According to optB88-vdW, Ca3SeC3 (space group P-6m2, No. 187) has a volume of 19.0 Å³ per atom.

At the r2SCAN+SOC level, ordered Ta0.5Nb0.5W0.5Mo0.5 (space group I4/mmm, No. 139) shows a theoretical bandgap of 0.00 eV.

According to EAM (force field), W4CuAl3 (space group P3m1, No. 156) has a volume of 16.8 Å³ per atom.

At the r²SCAN level, Ta2TiW5 (space group Pmm2) shows a theoretical bandgap of 0.00 eV.

According to PET-OMAD-S (machine-learned potential), ordered Ga0.8Al0.2Sb (space group I-4, No. 82) has a volume of 28.6 Å³ per atom.

According to r2SCAN-L, KCoO2 (space group P4/nmm, No. 129) (remark: not the ground state) has a net magnetic moment μ of 1.00 Bohr magnetons per atom.

At the GGA-PBEsol level, TaRu3AlZn (space group I4/mmm, No. 139) shows a formation enthalpy of -0.40 eV/atom.

At the PET-OMat-S (machine-learned potential) level, Ag2B (space group P6_3/mmc, No. 194) shows an elastic stiffness coefficient c44 of 47.49 GPa, a ν_H of 0.337, a longitudinal sound speed in the polycrystalline material of 4.101 km s⁻¹, a shear sound speed (polycrystalline) of 2.034 km s⁻¹ and a θ_D^el of 279.1 K.

At the r²SCAN level, TiIrRuGe (space group I-4m2, No. 119) shows a volume of 14.2 Å³ per atom.

According to r2SCAN+D3(BJ)-ATM, Sc2ZrGaN (space group P4/mmm, No. 123) has a volume of 16.7 Å³ per atom.

According to HSE06, Sc3InAl2N6 (space group P3m1, No. 156) has a theoretical bandgap of 1.61 eV.

At the GGA-PBEsol level, silver indium telluride (space group I-42d, No. 122) (at 0.5 GPa) (remark: doubtful: the gap is so narrow that the bands may be crossed or inverted) shows a theoretical smallest direct gap of 0.103 eV. Measurements on AgInTe2 (I-42d) at ambient pressure find a smallest direct gap of 1.12 eV (300 K, absorption).

According to rVV10, TaWMo2S8 (space group P3m1, No. 156) (+1% biaxial strain in the (0001) plane) has a near-Fermi-level density of states (DOS, window half-width ≈ 0.4 eV) of 0.193 states/eV per atom, a strain energy per atom of 2.902 meV per atom and a direction-averaged in-plane stress σ_ip (positive for tension) of 2.475 GPa.

At the r²SCAN level, Y3RuAl3Sn2 (space group P-62m) (on the lattice of Sc3RuAl3Sn2) shows an average nearest-neighbor distance of 2.718 angstrom and an Y-site bond length averaged over the 11 nearest neighbours of 3.120 angstrom.

At the GW (G₀W₀@r2SCAN) level, Cs2CaCd2Se4 (space group C2/m) shows a theoretical smallest direct gap of 2.984 eV.

According to WC, InGa3Al2P6 (space group Pmm2, No. 25) (remark: doubtful) has an electron effective mass of 0.19 m0.